First-principles data

We ran r²SCAN shifted to the HSE06 gap on Ba3SnO4 in Pmn21 and found that its refractive index at 589 nm (along a) is 2.30, its refractive index at 589 nm (along b) is 2.17 and its refractive index at 589 nm (along c) is 2.16. We ran r²SCAN + spin-orbit coupling on P2-type CoNaO$_{2}$ and found that its r2SCAN gap with the coupling is 1.73 eV. When monoclinic Al$_{6}$Ga$_{2}$Hf in C2/m is calculated with r2SCAN meta-GGA, the formation energy is -0.11 eV/atom. We ran r²SCAN + spin-orbit coupling on rhombohedral ScAg$_{4}$Y$_{3}$S$_{8}$ in R$\bar{3}$m and found that its valence spin splitting is 0.00 meV, its valence spin splitting coefficient α is 0.00 eV Å, its conduction spin splitting is 0.00 meV and its conduction spin splitting coefficient α is 0.00 eV Å. When tetragonal IrHf$_{2}$B$_{2}$ in P4/mbm is calculated with r2SCAN meta-GGA, the nearest neighbours (B–B) is 1.88 Å, the nearest neighbours (Ir–B) is 2.41 Å and the nearest neighbours (Hf–B) is 2.53 Å. When orthorhombic SnGa$_{2}$Ba$_{3}$Si in Imm2 is calculated with r2SCAN meta-GGA, the states at the Fermi level per eV per atom of its element (Ba 5d) is 0.46, the states at the Fermi level per eV per atom of its element (Ga 4s) is 0.034, the states at the Fermi level per eV per atom of its element (Ga 4p) is 0.21, the states at the Fermi level per eV per atom of its element (Sn 5s) is 0.005, the states at the Fermi level per eV per atom of its element (Sn 5p) is 0.14 and the states at the Fermi level per eV per atom of its element (Si 3p) is 0.15. When YTiSi3 in P63/mmc is calculated with r2SCAN meta-GGA, the unscreened plasma energy of free electrons is 3.21 eV, the least unscreened plasma energy over polarisations is 3.14 eV, the lowest plasmon is 16.52 eV, the sunlight absorbed by an opaque piece is 48 %, the daylight through a 10 nm film is 24 % and the width of hyperbolic range is 0.00 eV. When orthorhombic ordered Ta$_{0.5}$Nb$_{0.5}$Au in Cmm2 is calculated with r2SCAN meta-GGA (remark: metallic, and in good metals electrons carry most of the heat), the bulk over shear modulus is 5.43, the longitudinal sound speed is 3.75 km/s, the transverse sound speed is 1.44 km/s, the mean sound speed is 1.64 km/s, the Debye temperature is 187 K and the minimum lattice thermal conductivity is 0.54 W/(m K). When tetragonal In$_{2}$Ni$_{9}$Sb in P4/mmm is calculated with r2SCAN meta-GGA, the states at the Fermi level is 0.57 per eV per atom. When HfNb5 in Cmmm is calculated with r2SCAN meta-GGA, the reflectance (450 nm) is 51 %, the reflectance (550 nm) is 51 %, the reflectance (633 nm) is 60 % and the reflectance (650 nm) is 63 %. When rhombohedral Sn$_{2}$Ni$_{3}$Se$_{2}$ in R$\bar{3}$m is calculated with r2SCAN meta-GGA, the wavelength (dip in reflectance) is 450 nm and the reflectance (dip in reflectance) is 45 %. We ran r2SCAN meta-GGA on tetragonal ZnCu$_{3}$La$_{2}$Ge$_{4}$ in P$\bar{4}$m2 and found that its wavelength (dip in reflectance) is 740 nm and its reflectance (dip in reflectance) is 47 %. When MgZn2BeO4 in I-42m is calculated with r2SCAN meta-GGA, the electron mass (in the ab plane) is 0.33 m_e and the electron mass (along c) is 0.33 m_e. We ran r2SCAN meta-GGA on cubic Cr$_{4}$MoSc in F$\bar{4}$3m and found that its field gradient Vzz (Sc) is 0.00 ×10²¹ V/m², its field gradient Vzz (Mo) is 0.00 ×10²¹ V/m², its field gradient Vzz (Cr) is -2.27 ×10²¹ V/m², its field gradient's asymmetry (Cr) is 0.00, its quadrupole coupling size (Cr) is 8.22 MHz and its highest NQR line (Cr) is 4.11 MHz. We ran r²SCAN+U on monoclinic NaFeSO$_{4}$F in C2/c and found that its gap slope with pressure is 2.8 meV/GPa, its computed gap slope with log volume is -0.18 eV, its computed least direct gap slope with log volume is -0.25 eV, its log moment slope with log volume is 0.03 and its hydrostatic bulk modulus is 62.5 GPa. We ran HSE06 hybrid DFT on monoclinic Rb$_{4}$P$_{2}$Se$_{9}$ in C2/c and found that its computed least direct gap is 2.38 eV and its computed band gap with spin-orbit coupling is 2.37 eV.